According to r2SCAN, indium replacing silicon (InSi) in La3Si2 (P4/mbm, #127) (1 in 12) has a unit-cell parameter a of 7.976 Å, a cell length c of 4.512 Å, an average nearest-neighbor distance at the doped site of 2.654 Å and a per-atom volume change ΔV/V0 of 1.654 %.